DFT results

Q: What does RPBE give for a (001)-oriented film of cobalt aluminide (around 12 Å in thickness, indices relative to the ordered structure's axes)?
A: The electronic DOS in a window of about ±0.2 eV centered on the Fermi energy is 0.858 states/eV per atom, the spin polarisation of the electronic states near the Fermi level is -28.24 % and the maximum local spin moment is 0.683 μB.

Task: estimate the DFT (LDA) result for the (10-10) surface of WMo2 (P-3m1) (11.5 Å film).
Answer: electronic DOS in a window of about ±0.2 eV centered on the Fermi energy 0.691 states/eV per atom

Task: estimate the DFT-PBE result for B2 VMn(110) surface (slab thickness = 8.1 Å) (remark: doubtful).
Answer: electronic DOS in a window of about ±0.2 eV centered on the Fermi energy 1.109 states/eV per atom

Task: estimate the DFT-PBEsol result for the (110) surface of B2 NiAl (Pm-3m) (12.3 Å film).
Answer: electronic DOS in a window of about ±0.2 eV centered on the Fermi energy 0.461 states/eV per atom

Task: estimate the DFT-PBEsol result for ZrWN2 (P-6m2).
Answer: electronic DOS in a window of about ±0.2 eV centered on the Fermi energy 0.394 states/eV per atom and mean Fermi velocity ⟨vF⟩ 6.130 10⁵ m/s

Q: What does AM05 give for In5N4As (Imm2)?
A: The electronic DOS in a window of about ±0.2 eV centered on the Fermi energy is 0.095 states/eV per atom.

Q: What does DFT-PBEsol give for Li2Si(11-20) surface (R-3m) (slab thickness = 6.5 Å)?
A: The electronic DOS in a window of about ±0.2 eV centered on the Fermi energy is 0.247 states/eV per atom.

Q: What does revPBE give for a (110)-oriented film of iron rhodium (around 10 Å in thickness)?
A: The electronic DOS in a window of about ±0.2 eV centered on the Fermi energy is 0.847 states/eV per atom, the spin polarisation of the electronic states near the Fermi level is -59.21 % and the maximum local spin moment is 3.175 μB.

Q: What does DFT-PBEsol give for TiMoGe2Si2(100) surface (C2) (slab thickness = 4.2 Å)?
A: The electronic DOS in a window of about ±0.2 eV centered on the Fermi energy is 0.491 states/eV per atom.

Task: estimate the rev-vdW-DF2 result for a free-standing 2D crystal of TaWS4 (Cm) (1L).
Answer: electronic DOS in a window of about ±0.2 eV centered on the Fermi energy 0.417 states/eV per atom

Q: What does DFT-PBEsol give for PtAu(10-10) surface (R-3m) (slab thickness = 4.9 Å)?
A: The electronic DOS in a window of about ±0.2 eV centered on the Fermi energy is 1.008 states/eV per atom.

Q: What does LDA (VWN) give for a free-standing 2D crystal of TiVTe4 (P2/m) (1L)?
A: The electronic DOS in a window of about ±0.2 eV centered on the Fermi energy is 0.696 states/eV per atom, the spin polarisation of the electronic states near the Fermi level is 26.49 % and the maximum local spin moment is 0.917 μB.

Task: estimate the DFT-PBE result for CuAu-type NaBi(110) surface (slab thickness = 14.4 Å) (remark: doubtful).
Answer: electronic DOS in a window of about ±0.2 eV centered on the Fermi energy 0.433 states/eV per atom

Q: What does DFT-PBE give for ordered WGe0.5Si1.5(010) surface (Amm2) (slab thickness = 9.2 Å)?
A: The electronic DOS in a window of about ±0.2 eV centered on the Fermi energy is 0.554 states/eV per atom.

Q: What does DFT (LDA) give for RuPd2NiGe2(001) surface (P-4m2) (slab thickness = 13.0 Å)?
A: The electronic DOS in a window of about ±0.2 eV centered on the Fermi energy is 0.978 states/eV per atom.

Task: estimate the PBE+D3(BJ) result for a sheet of AgF2 (P21/c) (2 layers).
Answer: electronic DOS in a window of about ±0.2 eV centered on the Fermi energy 0.631 states/eV per atom

Q: What does DFT (r2SCAN) give for a (101)-oriented film of cupric oxide (around 8 Å in thickness)?
A: The electronic DOS in a window of about ±0.2 eV centered on the Fermi energy is 0.677 states/eV per atom.

Task: estimate the DFT (r2SCAN) result for MnP-type rhodium germanide.
Answer: electronic DOS in a window of about ±0.2 eV centered on the Fermi energy 0.447 states/eV per atom

Task: estimate the PW91+SOC result for B2 HfRu (Pm-3m).
Answer: electronic DOS in a window of about ±0.2 eV centered on the Fermi energy 0.237 states/eV per atom and mean Fermi velocity ⟨vF⟩ 7.102 10⁵ m/s

Task: estimate the DFT-PBE result for a (001)-oriented film of NiFe (parent-cubic {110} orientation, with a thickness of about 9 Å).
Answer: electronic DOS in a window of about ±0.2 eV centered on the Fermi energy 0.999 states/eV per atom, spin polarisation of the electronic states near the Fermi level -68.50 % and maximum local spin moment 2.947 μB

Task: estimate the optB86b-vdW result for CsCl-type ScCu(110) surface (slab thickness = 13.8 Å).
Answer: electronic DOS in a window of about ±0.2 eV centered on the Fermi energy 0.891 states/eV per atom

Task: estimate the DFT-PBEsol result for MgSc2Ga2 (P4/mbm).
Answer: electronic DOS in a window of about ±0.2 eV centered on the Fermi energy 0.714 states/eV per atom

Task: estimate the DFT-PBE result for copper chromium diselenide (R3m).
Answer: electronic DOS in a window of about ±0.2 eV centered on the Fermi energy 0.108 states/eV per atom, spin polarisation of the electronic states near the Fermi level 87.03 % and maximum local spin moment 3.231 μB

Task: estimate the revPBE result for CaInAl2As(11-20) surface (P3m1) (slab thickness = 8.8 Å) (remark: doubtful).
Answer: electronic DOS in a window of about ±0.2 eV centered on the Fermi energy 0.328 states/eV per atom